DFT results

Task: estimate the r2SCAN meta-GGA result for orthorhombic La₂Rh₄Bi₃ (Cmce).
Answer: formation energy from the elements -0.60 eV/atom

Q: What does r²SCAN+rVV10 give for monoclinic Na₃Nd₂ErTe₆ (C2/m)?
A: The mean Bader charge on sodium atoms is 0.86 e, the mean Bader charge on neodymium atoms is 1.77 e, the mean Bader charge on erbium atoms is 1.81 e and the mean Bader charge on tellurium atoms is -1.32 e.

Task: estimate the r²SCAN+rVV10 result for orthorhombic LiTlO (Pmmn).
Answer: electric field gradient V_zz at O -1.85 ×10²¹ V/m², asymmetry parameter of the electric field gradient at O 0.44, O quadrupolar coupling constant C_Q (absolute value) 1.15 MHz and O NQR frequency ν_NQR (highest line) 0.332 MHz

Q: What does r²SCAN shifted to the HSE06 gap give for alpha-TeO2 (P41212)?
A: The energy at which direct absorption first reaches 1 per micrometre is 4.22 eV, the computed E_onset − E_g is 0.06 eV, the energy at which direct absorption first reaches 10 per micrometre is 4.51 eV, the α at 589 nm (direct transitions only) is 0.00 per μm and the ideal solar conversion efficiency of a 0.5 micron thick PV cell without phonon-assisted absorption is 0.0 %.